DFT results

Within r2SCAN+rVV10, SnCdS2 in P4/mmm is found to have a density of 5.573 g/cm³, a mean distance to the nearest neighbour of 2.799 Å, a lattice constant a of 3.964 Å, a lattice constant c of 5.599 Å and a mean distance from the Cd site to its 3 nearest neighbours of 2.801 Å.

Rb2CaBrClI2 in Immm, orthorhombic was studied in HSE06, where its density equals 3.338 g/cm³, its mean distance to the nearest neighbour equals 3.132 Å, its lattice constant a equals 5.374 Å, its lattice constant b equals 5.696 Å, its lattice constant c equals 18.85 Å and its mean distance from Cl to its 2 nearest neighbours equals 2.687 Å.

TaAl in P213, cubic was studied in r2SCAN, where its density equals 10.08 g/cm³, its mean distance to the nearest neighbour equals 2.684 Å, its lattice constant a equals 5.155 Å and its mean distance from the Al site to its 13 nearest neighbours equals 2.957 Å.

Within r2SCAN, Ba2CaMgZn2Se6 in C2/m is found to have a density of 4.919 g/cm³, a mean distance to the nearest neighbour of 2.663 Å, a lattice constant a of 14.10 Å, a lattice constant b of 4.189 Å, a lattice constant c of 10.79 Å and a β of the conventional cell of 91.64 °.